Simulation summary

## (100) Cu₄Zn₄Al surface (I4/mmm, #139), 7.8 Å slab
PBEsol+D3(BJ) results
remark: doubtful: it includes the strain energy of another functional's geometry
surface energy: 2.3 J/m2

## (110) copper antimony disulfide surface (C2/c, #15), 9.8 Å slab
HSE06 results
remark: doubtful: this k-mesh is coarse for a metal
ionization energy: 5.3 eV
measured: CuSbS2 (Pnma): ionisation energy = 4.98 eV (thermally treated, after in vacuo surface cleaning, residual Na and oxide, XPS)

## Sr₂CaYMg₈Pt₄ (Cm, #8)
r2SCAN+SOC results
remark: doubtful: it includes the strain energy of another functional's geometry
energy of formation: -0.6 eV/atom

## (110) Au₃Ag₂ surface (I4/mmm, #139), 6.1 Å slab
HSE06 results
remark: doubtful
density of states within about 0.2 eV of the Fermi level: 0.244 states/eV per atom

## BaW₂O₆ (C2/m, #12), niobium-on-tungsten substitution (Nb(W)), sublattice concentration 1/8
MS1 results
calculated widest gap near the Fermi level: 1.611 eV
calculated gap between filled and empty levels: 0.000 eV

## MnNiF6 (R-3), (11-20) surface, 4.9 Å film
HISS results
largest spin moment on one atom: 3.336 μB

## ZrB12 (Fm-3m), (001) surface, 11.0 Å film
r2SCAN results
surface energy: 4.0 J/m2

## orthorhombic platinum silicide, silver-on-silicon substitution (Ag(Si)), sublattice concentration 1/16
HSE06 results
substitution energy: 0.6 eV